DFT results

r²SCAN predicts that Zn substituting for Al (Zn_Al) in Ta5Al3C (space group P-31m) (1 out of 18) has a substitution energy E_sub of 0.66 eV.
PET-MAD-S 1.6 (machine-learned potential) gives Lu substituting for Mo in MoIr3 (space group P63/mmc) (1 in 6) a substitution energy E_sub of -1.21 eV.
HSE gives P substituting for N (P_N) (site 2 of 3) in Ti3VCN3 (space group R3m) (1 out of 12) (remark: doubtful: it includes the strain energy of another functional's geometry) a substitution energy E_sub of 2.85 eV.
r²SCAN gives Mg substituting for Ti (Mg_Ti) in Ti2Mo2Ru (space group I4/mmm) (1 out of 10) a substitution energy E_sub of 1.90 eV.